Calculated properties

| formula | space group | case | theory | remark | isotropic ¹¹⁹Sn hyperfine coupling constant A_iso [MHz] | anisotropic part (A∥ − a)/2 of the ¹¹⁹Sn hyperfine interaction [MHz] |
|---|---|---|---|---|---|---|
| rutile SnO2 | P42/mnm | Fe on Sn's site, charge -1, spin 5/2, about D2h symmetry, nucleus: Sn with 6 O at 2.03 to 2.08 Å, 3.69 Å from the atom with the most spin, mean of 8 alike | HSE06 | the isotropic part lacks core polarization | -11.3 | -1.20 |